First-principles data

When (dimethylamino)trimethylsilane adsorbed on Cl-terminated α-cristobalite SiO2(101) (4.9 Cl/nm²) (slab cell with a surface area of 1.63 nm²) is calculated with r²SCAN+rVV10, the minimum N(molecule)–Cl(surface) distance is 3.20 Å and the total Bader charge of the adsorbed molecule is 0.01 e.